Compound & Case & Functional & Remark & Mixing energy relative to isostructural SnSe$_2$ and SnS$_2$ sheets [meV atom⁻¹] \\
\hline
Sn2SeS3 & sheet & RPBE+D3 & doubtful: it includes the strain energy of another functional's geometry & 4.450 \\
Sn$_3$Se$_5$S & free-standing 2D crystal & MACE-MPA-0 (machine-learned potential) & doubtful: the cell and its end members may not have kept one structure & 1.170 \\